First-principles data

crystal; symmetry; system; method; remark; result
Cd5Hg3S8; P3m1, No. 156; biaxial ε_∥ = -1.6%, (11-20) plane; DFT (PBEsol); -; "strain energy 3.287 meV atom⁻¹; ⟨σ_∥⟩ (tension positive) -1.195 GPa"
Ca3TaO6; C2/m, No. 12; biaxial ε_∥ = +3%, (100) plane; MACE-MPA-0 (machine-learned potential); -; "strain energy 14.21 meV atom⁻¹; ⟨σ_∥⟩ (tension positive) 5.254 GPa"
CaAg2; Imma, No. 74; biaxial ε_∥ = +1%, (001) plane; CHGNet 0.3.0 (machine-learned potential); -; "strain energy 0.409 meV atom⁻¹; ⟨σ_∥⟩ (tension positive) 0.257 GPa"
Cs3K2AgSb2; R-3m; -2.4% biaxial strain in the (10-10) plane; DFT (PBEsol); -; "strain energy 5.409 meV atom⁻¹; ⟨σ_∥⟩ (tension positive) -0.920 GPa"
CeNi2P2; I4/mmm; +1.6% biaxial strain in the (100) plane, other dimensions held; DFT (r2SCAN); -; "strain energy 7.214 meV atom⁻¹; ⟨σ_∥⟩ (tension positive) 4.916 GPa"
orthorhombic MnCoSi; Pnma, No. 62; uniaxial strain ε = +2% along [010]; MACE-MPA-0 (machine-learned potential); -; "strain energy 1.732 meV atom⁻¹; uniaxial stress (+ tensile, − compressive) 2.368 GPa"
Au5Zn; P-62m, No. 189; uniaxial strain ε = -1% along [0001]; PET-OMat-S (machine-learned potential); -; "strain energy 0.497 meV atom⁻¹; uniaxial stress (+ tensile, − compressive) -0.908 GPa"
Mg2CdSn3O6; Cm, No. 8; strained +2.25% in shear between [100] and [010]; r²SCAN+D3(BJ); -; "strain energy 0.220 meV atom⁻¹; shearing stress (τ) 0.183 GPa"
BaMg2Si2O7; C2/c, No. 15; biaxial ε_∥ = +3%, (001) plane; DFT (r2SCAN); -; "strain energy 5.668 meV atom⁻¹; ⟨σ_∥⟩ (tension positive) 2.038 GPa"
epsilon-triiron carbide; -; biaxial ε_∥ = -1.5%, (0001) plane; DFT (PBEsol); -; "strain energy 4.851 meV atom⁻¹; ⟨σ_∥⟩ (tension positive) -5.587 GPa"
HfZrB4; P6/mmm, No. 191; biaxial ε_∥ = -2%, (10-10) plane; PET-OMat-S (machine-learned potential); -; "strain energy 15.90 meV atom⁻¹; ⟨σ_∥⟩ (tension positive) -13.07 GPa"
Pb4SnSTe4; I4/mmm, No. 139; uniaxial strain ε = -1.6% along [001]; DFT (r2SCAN); -; "strain energy 3.266 meV atom⁻¹; uniaxial stress (+ tensile, − compressive) -2.022 GPa"
GaB5P6; P3m1, No. 156; +3% biaxial strain in (10-10), no Poisson relaxation; SevenNet-l3i5 (machine-learned potential); -; "strain energy 22.62 meV atom⁻¹; ⟨σ_∥⟩ (tension positive) 8.798 GPa"
SrMg2Hg6; Immm; +3.6% biaxial strain in the (001) plane; DFT (r2SCAN); doubtful; strain energy 9.552 meV atom⁻¹
LuScSi; I4/mmm, No. 139; -3% biaxial strain in (001), no Poisson relaxation; CHGNet 0.3.0 (machine-learned potential); -; "strain energy 20.66 meV atom⁻¹; ⟨σ_∥⟩ (tension positive) -5.367 GPa"
Ba3BiAs4; Immm, No. 71; uniaxial strain ε = +2.25% along [001]; DFT (PBEsol); -; "strain energy 2.142 meV atom⁻¹; uniaxial stress (+ tensile, − compressive) 0.987 GPa"
Cd5Mg2Te7; R3m, No. 160; uniaxial strain ε = -1.6% along [0001]; PET-OMat-S (machine-learned potential); -; "strain energy 1.259 meV atom⁻¹; uniaxial stress (+ tensile, − compressive) -0.717 GPa"
barium hexafluoronickelate(IV) (BaNiF6); R-3m, No. 166; +4.5% biaxial strain in (0001), no Poisson relaxation; DFT (r2SCAN); -; "strain energy 15.35 meV atom⁻¹; ⟨σ_∥⟩ (tension positive) 4.088 GPa"
MgZr2Pt9; P4/mmm, No. 123; +2% biaxial strain in (110), no Poisson relaxation; PET-MAD-S 1.6 (machine-learned potential); -; "strain energy 14.12 meV atom⁻¹; ⟨σ_∥⟩ (tension positive) 6.758 GPa"
HfSn2TiS8; C2/m, No. 12; biaxial ε_∥ = +3.6%, (001) plane; WC; -; "strain energy 13.99 meV atom⁻¹; ⟨σ_∥⟩ (tension positive) 2.853 GPa"
Au3In; Pmmn, No. 59; +2.25% biaxial strain in (001), no Poisson relaxation; SOGGA; doubtful; strain energy 16.79 meV atom⁻¹
BeCdHgSe3; P3m1, No. 156; biaxial ε_∥ = -0.5%, (0001) plane; PET-OMat-S (machine-learned potential); -; "strain energy 0.314 meV atom⁻¹; ⟨σ_∥⟩ (tension positive) -0.392 GPa"
La2Pd4GaAl3; P-4m2; -2.4% uniaxial strain along [001]; r²SCAN+SOC; doubtful; strain energy 1.484 meV atom⁻¹
diindium trioxide (In2O3); C2/m, No. 12; biaxial ε_∥ = -3%, (001) plane; MACE-MPA-0 (machine-learned potential); -; "strain energy 19.52 meV atom⁻¹; ⟨σ_∥⟩ (tension positive) -8.601 GPa"